First-principles data

VV⁰ in 3C-SiC with cap Ge and back Sn at (+0.5, +0.5, +0.5)% strain
functional: PBE spin-spin tensor
axial zero-field splitting: 1427 MHz